Simulation summary

Within HSE06 hybrid DFT, arsenic replacing phosphorus (As_P) in Hg2P4SiSn [I-4, #82] (1/16 substitution) is found to have a ΔE_sub of 0.05 eV. The (111) surface of BRh6Sc2 [Fm-3m, #225] (18.3-Å-thick slab) was studied in r2SCAN meta-GGA, where its calculated electronic band gap equals 0.00 eV. Within DFT-LDA, Ta2NbMoS8 [Pmm2] is found to have a density of electronic states g(E) within roughly 0.4 eV on either side of the Fermi level of 0.567 states/eV per atom. Within PET-MAD-S 1.6 (machine-learned potential), Li substituting for Be in Be2Hf [P6/mmm] (1 in 24) is found to have a ΔE_sub of 1.56 eV.